crystal & case & method & remark & result \\
\hline
amorphous HfO2 surface with an OH density of 6.7 nm⁻² & reaction OH* + BuNH2 → C4H10N* + H2O (BuNH2 = butylamine), surface cell area 1.19 nm² & optB88-vdW//r2SCAN+rVV10 & not checked against measurements; one patch of a glass that a learned potential made & reaction energy from the separated reactants to the adsorbed products -0.40 eV; reaction energy from the separated reactants to the separated products 0.47 eV; product desorption energy 0.86 eV \\
the reaction Al(C2H5)3Br* + TaBr4* → Al(C2H5)2Br* + Ta(C2H5)Br4* on Al-terminated Al3Ta(110) & - & rev-vdW-DF2 & this method puts whole depositions too far uphill & reaction energy E_rxn, non-interacting separate adsorbates 0.38 eV \\
the reaction CCHCHCC(CHC)CHO* → CCHCCHO* + CCHCHC* on Ru(10-15) & - & rev-vdW-DF2 & not checked against measurements & reaction energy E_rxn, non-interacting separate adsorbates -0.64 eV \\
amorphous WO3 with an OH density of 4.1 nm⁻², as a model of native W oxide & reaction O-[C3H9Si]* + Hf(NMe2)4 → O-Hf(NMe2)3* + [C3H9Si]NMe2 (Hf(NMe2)4 = tetrakis(dimethylamido)hafnium) at a full inhibitor layer of (dimethylamino)trimethylsilane (bound by SiMe3(NMe2) + H* → SiC3H9* + C2H7N; 2.7 per nm²), less one molecule per cell,, surface cell area 1.46 nm² & HSE06-D3(BJ)//r2SCAN+rVV10 & not checked against measurements; one patch of a glass that a learned potential made & reaction energy from the separated reactants to the adsorbed products 0.17 eV; reaction energy from the separated reactants to the separated products -0.75 eV \\
MoO2Cl2(a) → MoO2Cl(a) + Cl(a) on the Mo(110) facet & - & rev-vdW-DF2 & this method puts whole depositions too far uphill & reaction energy E_rxn, non-interacting separate adsorbates -0.38 eV \\
reaction AlCpI2* → AlI2* + (Cp)* on Al-terminated Al3Ti(110) & - & optB88-vdW//rev-vdW-DF2 & this method puts whole depositions too far uphill & reaction energy E_rxn, non-interacting separate adsorbates 0.11 eV \\
reaction Ta((CH3)3CN)(N(CH3)2)2(NH3)* → Ta((CH3)3CN)(N(CH3)2)2(NH2)* + H* on N-terminated ε-TaN(10-11) & - & RPBE//rev-vdW-DF2 & this method puts whole depositions too far uphill & reaction energy E_rxn, non-interacting separate adsorbates -0.22 eV \\
clean Cu(111) & reaction OctPO3H2 → C8H18O3P* + H* (by O-H scission; OctPO3H2 = octylphosphonic acid), surface cell area 1.48 nm² & optB88-vdW//r2SCAN+rVV10 & not checked against measurements & ΔE_rxn (separated reactants → adsorbed products, surface annealed) -1.79 eV \\
Si0.5Ge0.5(100)-(2×1) with one F per dimer atom & etch step (*Ge)2(*GeF)SiF + F2(g) → (*Ge)2SiF2 + *GeF2 (F2 breaking the Si-Ge dimer bond), starting geometry around one Si atom: Si-F bond of 1.59 Å, Si-Ge bonds of 2.38, 2.39 and 2.46 Å, in a cell of 1.22 nm² & rev-vdW-DF2//r2SCAN+rVV10 & not checked against measurements; one random arrangement of the alloy & reaction energy relative to the separated reactants -7.20 eV \\
the reaction CH3O* → HCHO* + H* on Mo/Si-terminated tetragonal MoSi2(110) & - & optB88-vdW//rev-vdW-DF2 & not checked against measurements & reaction energy E_rxn, non-interacting separate adsorbates 0.05 eV \\
reaction HiPr-amd* → iPr-amd* + H* on Si-terminated NiSi2(111) & HiPr-amd: N,N'-diisopropylacetamidine, iPr-amd: N,N'-diisopropylacetamidinate & optB88-vdW//rev-vdW-DF2 & not checked against measurements & reaction energy E_rxn, non-interacting separate adsorbates -0.23 eV \\
amorphous Al2O3 surface with an OH density of 7.2 nm⁻² & reaction O-[C3H9Si]* + GaMe3 → O-GaMe2* + [C3H9Si]Me (GaMe3 = trimethylgallium) at a full inhibitor layer of (dimethylamino)trimethylsilane (bound by SiMe3(NMe2) + H* → SiC3H9* + C2H7N; 2.7 per nm²), less one molecule per cell,, surface cell area 1.11 nm² & optB88-vdW//r2SCAN+rVV10 & not checked against measurements; one patch of a glass that a learned potential made; the slab has a lower form & reaction energy from the separated reactants to the adsorbed products -0.14 eV; reaction energy from the separated reactants to the separated products 0.55 eV \\